Simulation summary

- Al(CH<sub>3</sub>)<sub>3</sub>* dissociation into Al(CH<sub>3</sub>)<sub>2</sub>* and CH<sub>3</sub>* on Br-precovered Mo(110) (5.3 Br/nm²), periodic surface cell of 1.12 square nanometres: harmonic transition-state theory on RPBE//rev-vdW-DF2 (remark: the layer rearranges into a higher form than its reference, and a lower one may exist; may be too fast, as any rise to the separated fragments isn't counted) log10 of the probability of reaction per impinging gas molecule at 300 °C, provided the layer does not block it -14.1
- reaction Ru(EtCp)(dmpd)* → Ru(EtCp)* + dmpd* on Ru(0001) precovered with 7.5 O per nm², 1.59 nm² cell, dmpd: 2,4-dimethylpentadienyl: harmonic transition-state theory on RPBE//rev-vdW-DF2 (remark: the path may rise further; only an estimate, as no saddle converged; may be too fast, as any rise to the separated fragments isn't counted) log10 of the probability of reaction per impinging gas molecule at 300 °C, provided the layer does not block it -26.6